Within r2SCAN ΔSCF, Cl_C-Ga_Si in 4H-SiC (4H polytype, charge +2, on the C site with 4 Si at 1.89 Å and the Si site with 4 C at 1.89 to 1.90 Å, atom: Cl with 3 Si at 2.25 to 2.32 Å and 1 Ga at 2.37 Å, part of the defect) (remark: such values missed their lab check, which had only other elements) is found to have a Cl 2p core-level binding energy shift relative to substitutional Cl on the C site in charge state +3 of -0.55 eV, an initial-state Cl 2p binding-energy shift with respect to the Cl_C defect with charge +3 of -0.60 eV and a final-state contribution to the Cl 2p core-level shift relative to Cl on the C site in charge state +3 of 0.05 eV.